Calculated properties

formula; space group; system; functional; mean atomic volume [Å^3/atom]
NiCu₃In₂; P-3m1, trigonal; (10-10)-plane biaxial strain: +2.4%; PBEsol; 14.4